First-principles data

Formula  Space group  System  Theory  Remark  Result
LaBe3H9  P1  -  DD-r2SCANH with spin-orbit coupling  -  DD-r²SCANH direct–fundamental gap difference E_g,dir − E_g 0.27 eV
LiN3  C2/m  -  HSE06  -  theoretical bandgap energy 5.02 eV
cubic Hf3N4  I-43d  (100) surface  r2SCAN  may be polar  surface energy 2.14 J m-2
CuPS3  P42/mnm  -  an optimally tuned hybrid (PBE-based)  -  tuned amount of Fock exchange in the short range 24.9 %; Wannier spread Ω of the orbital used for tuning 0.79 Å²
BaB2S  P4/mmm  -  HSE06  -  theoretical bandgap energy 0.89 eV
Na2AgMoCl6  P-31c  neutral Ag vacancy, Ag-rich  r2SCAN+rVV10  -  formation energy E_f 0.74 eV
Ba6Cm2Mo3O18  R-3  -  r2SCAN+U  -  crystallographic density D_x 7.14 g/cm³; formation energy with respect to competing phases 9 meV per atom
SnCd4Zr5B8  P3m1  -  r2SCAN  -  net spin moment 0.00 μB/atom
ScY2S4  I4/mmm  -  r2SCAN  -  ΔE_f -2.27 eV atom⁻¹
NaNi2AlO6  C2/m  -  r2SCAN+U+rVV10  -  G 50 GPa; E-modulus 125 GPa
K2HfO2(O2)  C2/c  -  r2SCAN  -  mean atomic volume 16.5 Å³/atom
CuPtCa2As2  P-6m2  (11-24)-oriented surface  r2SCAN  -  surface energy 0.92 J m-2